DFT results

At the r²SCAN level, Mn₃Pt₂ [P4/mmm] (remark: not the ground state; doubtful) shows a heat of formation of -0.49 eV/atom.
According to GGA-PBEsol, MgCd₃Zn₃S₇ [R3m] has a heat of formation of -0.81 eV/atom.
At the PET-OMat-S (machine-learned potential) level, AgHgInSe3 [Cm] shows a heat of formation of -0.34 eV/atom.
According to N12, LiGaSe₂ [I4̄2d] has a heat of formation of -0.85 eV/atom.
At the N12 level, Mg₂HgZnTe₄ [Pmm2] shows a heat of formation of -0.45 eV/atom.
At the r2SCAN+D3(BJ) level, GaSbSeTe₂ [C2/m] shows a heat of formation of -0.28 eV/atom.
At the r²SCAN level, Sn₂CN₄ [Aea2] shows a heat of formation of 0.25 eV/atom.
According to GGA-PBEsol, Ca2HfZrN4 [P2/m] has a heat of formation of -1.68 eV/atom.
According to HSE, ZnLi₃ [I4/mmm] (remark: doubtful: it includes the strain energy of another functional's geometry) has a heat of formation of -0.08 eV/atom.
According to r²SCAN, ordered AlP₀.₅Sb₀.₅ [C2/m] has a heat of formation of -0.15 eV/atom.
According to r²SCAN, CsLaSe2O8 [P-3m1] has a heat of formation of -1.68 eV/atom.
At the HSE level, Sr₂AuAs [R3m] (remark: doubtful: it includes the strain energy of another functional's geometry) shows a heat of formation of -0.94 eV/atom.
At the DFT-LDA level, Ta2RhCo [P4/mmm] shows a heat of formation of -0.32 eV/atom.
According to BLYP+D3(BJ), SrGe₄O₉ [C2] has a heat of formation of -1.99 eV/atom.
At the GGA-PBEsol level, AgLaZnIn₂ [I4̄m2] shows a heat of formation of -0.34 eV/atom.
At the HSE level, Nb3Ru4Al [I4/mmm] shows a heat of formation of -0.61 eV/atom.
According to PET-MAD-S 1.6 (machine-learned potential), Zr₅Mo [Cmmm] has a heat of formation of -0.01 eV/atom.
According to GGA-PBEsol, PdAuSn [F4̄3m] has a heat of formation of -0.13 eV/atom.
At the GGA-PBEsol level, ordered BaSe₀.₂₅Te₀.₇₅ [Pmmm] shows a heat of formation of -1.85 eV/atom.
At the MS2 level, ordered ScAl₀.₅In₀.₅ [Fm3̄m] shows a heat of formation of -0.45 eV/atom.
According to GGA-PBEsol, SrCaSF₂ [P4/mmm] (2 + 2 superlattice) has a heat of formation of -3.15 eV/atom.
At the PET-OMAD-S (machine-learned potential) level, GaB4As2P2Sb [P1] shows a heat of formation of -0.07 eV/atom.
At the DFT-LDA level, AgCu₆In [P6̄m2] shows a heat of formation of 0.06 eV/atom.
According to MACE-MPA-0 (machine-learned potential), Ta₅Ti₃C₄ [Cm] has a heat of formation of -0.66 eV/atom.